## amorphous In-Ga-Zn oxide (In:Ga:Zn = 5:1:3), Ga atom (bonded to 4 O; to 5 O without the defect; 3.56 Å from the defect) at an O vacancy holding one H (charge -1; as H on metal; the missing O was bonded to 2 In and 2 Zn; nearest metals In at 1.6 Å, In at 2.0 Å, Zn at 2.1 Å, Zn at 3.2 Å and Zn at 3.5 Å)
DFT-r2SCAN results
remark: such values missed their lab check; a learned potential made the glass; metals trap two of the electrons, and in HSE06 such forms are almost never as stable as charge +1
⁷¹Ga quadrupole coupling constant (C_Q): 11.1 MHz
η (EFG): 0.65

## amorphous indium-gallium oxide (1:2 In:Ga), Ga atom (neighbours O at 1.84, 1.90 and 1.94 Å; H at 1.53 Å; nearest metal Ga at 3.02 Å; 1.53 Å from the defect) at an O vacancy holding one H (charge -1; as H on metal; the missing O was bonded to 3 Ga; nearest metals Ga at 1.6 Å, In at 2.2 Å, Ga at 2.3 Å, Ga at 2.9 Å and Ga at 3.4 Å)
DFT-r2SCAN results
remark: such values missed their lab check; a learned potential made the glass; metals trap two of the electrons, and in HSE06 such forms are almost never as stable as charge +1
⁷¹Ga quadrupole coupling constant (C_Q): 26.0 MHz
η (EFG): 0.64

## amorphous In-Ga-Zn oxide (In:Ga:Zn = 1:4:1), Ga atom (bonded to 5 O; 3.45 Å from the defect) at an O vacancy holding two H (charge 0; as two H on metals; the missing O was bonded to 1 In, 1 Ga and 1 Zn; nearest metals Ga at 1.7 Å, Zn at 2.1 Å, In at 2.3 Å, Ga at 3.3 Å and Ga at 3.7 Å)
DFT-r2SCAN results
remark: such values missed their lab check; a learned potential made the glass
⁷¹Ga quadrupole coupling constant (C_Q): 8.0 MHz
η (EFG): 0.86

## amorphous gallium-zinc oxide (2:1 Ga:Zn), Ga atom (bonded to 4 O; 3.31 Å from the defect) at an O vacancy holding one H (charge +1; as H on metal; the missing O was bonded to 2 Ga and 2 Zn; nearest metals Ga at 1.7 Å, Ga at 2.2 Å, Zn at 2.5 Å, Zn at 2.5 Å and Zn at 2.9 Å)
LAK on r²SCAN geometries results
remark: such values missed their lab check; a learned potential made the glass
⁷¹Ga quadrupole coupling constant (C_Q): 14.1 MHz

## amorphous 3:1:1 indium-gallium-zinc oxide, Ga atom (bonded to 4 O; 3.86 Å from the defect) at an O vacancy (charge +2; the missing O was bonded to 2 In and 1 Ga; nearest metals Ga at 2.1 Å, In at 2.2 Å, In at 2.3 Å, In at 3.2 Å and Zn at 3.3 Å)
DFT-r2SCAN results
remark: such values missed their lab check; a learned potential made the glass; includes a lasting rearrangement of the glass
⁷¹Ga quadrupole coupling constant (C_Q): -18.2 MHz
η (EFG): 0.29

## amorphous InGaZnO4 cooled from the melt at 3 K/ps, Ga atom (bonded to 4 O; 1.83 Å from the defect) at an O vacancy with one H 4.4 Å away (charge +1; as H on metal; the missing O was bonded to 2 Ga and 1 Zn; the metals nearest to the vacant site are Ga at 1.8 Å, Ga at 2.0 Å, Zn at 2.7 Å, Zn at 2.9 Å and Zn at 3.2 Å)
LAK on r²SCAN geometries results
remark: such values missed their lab check; a learned potential made the glass
⁷¹Ga quadrupole coupling constant (C_Q): 26.7 MHz

## amorphous 2:3:1 indium-gallium-zinc oxide, Ga atom (neighbours O at 1.88, 1.90 and 1.90 Å; H at 1.53 Å; nearest metal Ga at 3.06 Å; 1.53 Å from the defect) at interstitial H (charge -1; as H on metal; nearest metals Ga at 1.5 Å, Ga at 2.4 Å, Ga at 2.8 Å, Ga at 3.1 Å and Ga at 3.3 Å)
LAK on r²SCAN geometries results
remark: such values missed their lab check; a learned potential made the glass; usually not the lowest form at this charge; includes a lasting rearrangement of the glass
⁷¹Ga quadrupole coupling constant (C_Q): -35.5 MHz
η (EFG): 0.43

## amorphous Ga2O3, Ga atom (bonded to 6 O; 3.90 Å from the defect) at an O vacancy (charge +2; the missing O was bonded to 3 Ga; nearest metals Ga at 2.1 Å, Ga at 2.2 Å, Ga at 3.0 Å, Ga at 3.1 Å and Ga at 3.3 Å)
LAK on r²SCAN geometries results
remark: such values missed their lab check; a learned potential made the glass
⁷¹Ga quadrupole coupling constant (C_Q): 9.1 MHz